{"formula": "a free-standing (111) film of 5 cation layers cut from polar orthorhombic (Pca21) Hf0.5Zr0.5O2", "case": "polar axis c, Hf and Zr in alternate planes, with 4 × (O added as a peroxide) on each face per 45 Å² cell", "xc": "r²SCAN+rVV10", "remark": "not checked against measurements", "mean bond length of peroxide O bound to 3 cations (at the polarization's negative face) [Å]": 2.24, "mean Bader charge of peroxide O bound to 3 cations (at the polarization's negative face) [e]": -0.75}